At the PET-OMat-S (machine-learned potential) level, monoclinic ordered Sn0.5GeSi1.5N4 (Pm) (remark: without LO-TO splitting) shows a top optical phonon of 1016 cm⁻¹.

According to DFT-LDA, CoPdTe4 (P2/m) (-2.4% biaxial strain in the (001) plane, other dimensions held) has a calculated band gap of 0.0 eV.

According to r2SCAN meta-GGA, NiAs (F-43m) (remark: doubtful) has a mean Fermi velocity of 6.847 10⁵ m/s.

At the DFT (PBEsol) level, tetragonal FeGa2Te4 (P-42m) (at a pressure of 6 GPa) shows a net moment of 0.0 μB per atom.

According to mBJ, tetragonal ordered Mg0.5Cd0.25Zn0.25S (I-42m) has a hole mass (harmonic mean over directions) of 0.732 m_e.

At the r2SCAN meta-GGA level, trigonal WAlN2 (P3m1) (-1.2% isotropic strain within the (0001) plane) shows a strain normal to the (0001) plane of 0.630 %.

At the DFT (PBEsol) level, orthorhombic MgHf2O5 (Cmcm) (at a pressure of 7.5 GPa) (remark: doubtful) shows a hole mass (harmonic mean over directions) of 0.996 m_e.

At the optB86b-vdW level, monoclinic TaMo3S6Se2 (Pm) (remark: doubtful: it includes the strain energy of another functional's geometry) shows an energy of formation of -1.0 eV per atom.

According to DFT (PBE), tetragonal Ba2ZrPbO6 (P4/mmm) has a mean electron mass of 0.29 electron masses.

According to r2SCAN meta-GGA, Pb2Si3CGe4 (R3m) (on the lattice of Sn2Si3CGe4) has a calculated band gap of 0.0 eV.

According to GW (G0W0 from PBE), rhombohedral ordered In0.5Ga0.5AlO3 (R3) (-1.2% isotropic strain within the (0001) plane) has a calculated smallest direct gap of 5.189 eV.

According to DFT (PBEsol), HfZr2RuN2 (Amm2) has a density of 9.482 g/cm³, a mean distance to the nearest neighbour of 2.138 Å, a lattice constant a of 3.221 Å, a lattice constant b of 7.619 Å, a lattice constant c of 6.993 Å and a mean distance from the Ru site to its 3 nearest neighbours of 2.061 Å.

According to r2SCAN meta-GGA, orthorhombic ordered Sr0.5Ca1.5ZnN2 (Amm2) (+0.75% isotropic strain within the (001) plane) has a hole mass (harmonic mean over directions) of 0.816 m_e, an energy relative to the unstrained cell of 0.884 meV/atom and a mean in-plane stress, positive in tension of 1.194 GPa.

At the DFT (PBEsol) level, tetragonal AgCu2Al3 (P4/mmm) shows a volume of 14 Å³ per atom.

According to DFT (PBE), rhombohedral cadmium metastannate (R32) has a lattice constant a of 5.652 Å, a lattice constant c of 14.63 Å, a density of 6.871 g/cm³ and a mean distance to the nearest neighbour of 2.139 Å. Experiment gives CdSnO3 (perovskite type, Pnma) a density of 7.615 g/cm³ (X-ray cell volume).

At the optB88-vdW level, hexagonal ordered Mo0.5W0.5S2 (P-6m2) (-2% isotropic strain within the (0001) plane) shows a lowest optical phonon at the zone centre (negative if imaginary) of 28.67 cm⁻¹.

At the DFT (PBEsol) level, tetragonal V4Ag5 (I4/mmm) shows an energy of formation of 0.2 eV per atom.

According to PBE+D3(BJ), 2H-silicon carbide (+1.5% isotropic strain within the (0001) plane) has a calculated band gap of 2.4 eV. As measured, unstrained SiC (2H, P63mc) has a band gap of 3.2 eV.

At the DFT (PBEsol) level, tetragonal Cu2GaBS4 (I-4) shows an energy of formation of -0.5 eV per atom.

According to DFT (PBE), hexagonal MoVC2 (P63mc) (at a pressure of 6 GPa) has a volume of 11 Å³ per atom.

According to r2SCAN meta-GGA, trigonal Ag2CdGeO4 (P-3m1) (remark: doubtful: it includes the strain energy of another functional's geometry) has an energy of formation of -0.8 eV per atom.

At the PET-OMat-S (machine-learned potential) level, CdMgSSe (P3m1) shows a bulk modulus of 48 GPa.

According to DFT (PBE), monoclinic YScGa4N6 (Cm) has a volume of 13 Å³ per atom.

According to r2SCAN+rVV10, rock-salt CdS (Fm-3m) has a Poisson's ratio (Hill average) of 0.299, a longitudinal speed of sound in a polycrystal of 4.840 km/s, a transverse speed of sound in a polycrystal of 2.594 km/s and an elastic Debye temperature of 317.0 K. When CdS (P63mc) is measured, the longitudinal speed of sound is 4.25 km/s (single crystal, low temperature, resonant Brillouin scattering), the transverse speed of sound is 1.79 km/s and the Debye temperature is 215 K (from elastic constants, low-temperature limit, T = 0). When CdS (hexagonal, P63mc) is measured, the Poisson's ratio is 0.38 (293 K, polycrystal average from single-crystal data).